Simulation summary

Within rVV10, C₁₄H₁₄B₂N₂O₁₂Pt (P-1, triclinic) (under 3 GPa pressure) (remark: without LO-TO splitting) is found to have an ω_max(Γ) of 3423 cm^-1.
Within PET-OMat-S (machine-learned potential), In2B2Al3As7 (R3m) (remark: without LO-TO splitting) is found to have an ω_max(Γ) of 607 cm^-1.
Ag₃TlGa₂S₆ (I-4, tetragonal) was studied in PET-OMAD-S (machine-learned potential) (remark: without LO-TO splitting), where its ω_max(Γ) equals 353 cm^-1.
Within PET-OMAD-S (machine-learned potential), TaNb6VC4 (P3m1) (remark: without LO-TO splitting) is found to have an ω_max(Γ) of 654 cm^-1.
Sn₂Cd₃Se₄Te (Imm2, orthorhombic) was studied in MACE-MPA-0 (machine-learned potential) (remark: without LO-TO splitting), where its ω_max(Γ) equals 167 cm^-1.
Within PET-OMat-S (machine-learned potential), TiPt₅P (P4/mmm, tetragonal) (remark: without LO-TO splitting) is found to have an ω_max(Γ) of 325 cm^-1.
Within PET-MAD-S 1.6 (machine-learned potential), GaSeS (Pmna, orthorhombic) (remark: without LO-TO splitting) is found to have an ω_max(Γ) of 401 cm^-1.
C₂H₁₂Ga₂N₂ (P2₁/c, monoclinic) was studied in r²SCAN+D3(BJ) (remark: without LO-TO splitting), where its ω_max(Γ) equals 3450 cm^-1.
Within PET-OMat-S (machine-learned potential), Ta₈Pb (I4/mmm, tetragonal) (remark: without LO-TO splitting) is found to have an ω_max(Γ) of 166 cm^-1.
HfTiNbGa (P4mm) was studied in PET-MAD-S 1.6 (machine-learned potential) (remark: without LO-TO splitting), where its ω_max(Γ) equals 239 cm^-1.
Within MACE-MPA-0+D3(BJ) (machine-learned potential), Pb₃Mg₂S₄Se (R3m, rhombohedral) (remark: without LO-TO splitting) is found to have an ω_max(Γ) of 317 cm^-1.
Within HSE, Cu₂HfP₂ (P-3m1, trigonal) (under biaxial strain of -1.5% in the (0001) plane) (remark: without LO-TO splitting) is found to have an ω_max(Γ) of 356 cm^-1.
Co₂RhAl (P4/mmm, tetragonal) was studied in HSE (remark: without LO-TO splitting), where its ω_max(Γ) equals 311 cm^-1.
Within GGA-PBEsol, K₂AuGaF₆ (C2/m, monoclinic) (remark: without LO-TO splitting) is found to have an ω_max(Γ) of 569 cm^-1.
Ag₅Ge (C2/m, monoclinic) was studied in PET-MAD-S 1.6 (machine-learned potential) (remark: without LO-TO splitting), where its ω_max(Γ) equals 157 cm^-1.
Sc₂Nb₂O₇ (Fd-3m, cubic) was studied in MACE-MPA-0 (machine-learned potential) (remark: without LO-TO splitting), where its ω_max(Γ) equals 650 cm^-1.
HfZr₃S₆Se₂ (R-3m, rhombohedral) was studied in MACE-MPA-0+D3(BJ) (machine-learned potential) (remark: without LO-TO splitting), where its ω_max(Γ) equals 318 cm^-1.
hanawaltite (Hg₇O₃Cl₂) was studied in CHGNet 0.3.0 (machine-learned potential) (remark: without LO-TO splitting), where its ω_max(Γ) equals 434 cm^-1.
K₅AgO₂Po (P4/mmm, tetragonal) was studied in HISS (remark: without LO-TO splitting), where its ω_max(Γ) equals 538 cm^-1.
LaAu₇O₁₂ (Im-3, cubic) was studied in MACE-MPA-0 (machine-learned potential) (remark: without LO-TO splitting), where its ω_max(Γ) equals 496 cm^-1.
Within GGA-PBEsol, CsNa₂As (Fm-3m, cubic) (remark: without LO-TO splitting) is found to have an ω_max(Γ) of 136 cm^-1.
Within r²SCAN, LiVRhTl (F-43m, cubic) (remark: without LO-TO splitting) is found to have an ω_max(Γ) of 397 cm^-1.
Within SevenNet-l3i5 (machine-learned potential), YCuO₃ (R-3c, rhombohedral) (remark: without LO-TO splitting) is found to have an ω_max(Γ) of 551 cm^-1.
Within r²SCAN, MgCdY₆Si₄ (P4/mmm, tetragonal) (remark: without LO-TO splitting) is found to have an ω_max(Γ) of 233 cm^-1.